orthorhombic MnSiZr (No. 62) by DFT (r2SCAN) => bulk modulus 127 GPa
orthorhombic B2HfTa (No. 59) by DFT (r2SCAN) => bulk modulus 240 GPa
monoclinic BaMo3O10 (No. 14) by DFT (r2SCAN) => bulk modulus 51 GPa
cubic RhSr2 (No. 225) by DFT (r2SCAN) => bulk modulus 34 GPa
monoclinic Al2Ca3O6 (No. 4) by DFT (r2SCAN) => bulk modulus 83 GPa
orthorhombic AuY (No. 63) by r²SCAN+rVV10 => bulk modulus 93 GPa
monoclinic Cu2Te3Zr (No. 12) by r²SCAN+rVV10 => bulk modulus 48 GPa
SrGd2O4 (Pnma) by r²SCAN+rVV10 => bulk modulus 105 GPa
monoclinic Ag8Hg3RhSe16Sn4 (No. 8) by DFT (r2SCAN) => bulk modulus 49 GPa
tetragonal MoO5V (No. 85) by r²SCAN+U+rVV10 => bulk modulus 38 GPa
orthorhombic HgNb2O6 (No. 60) by DFT (r2SCAN) => bulk modulus 128 GPa
orthorhombic Ni3Sc4Si (No. 25) by DFT (r2SCAN) => bulk modulus 100 GPa
tetragonal Bi2Ti4Zn (No. 140) by r²SCAN+rVV10 => bulk modulus 83 GPa
tetragonal AgNd5Te4 (No. 87) by DFT (r2SCAN) => bulk modulus 60 GPa
orthorhombic GeSiTi (No. 63) by DFT (r2SCAN) => bulk modulus 125 GPa
orthorhombic Cu2La2Sn (No. 65) by DFT (r2SCAN) => bulk modulus 64 GPa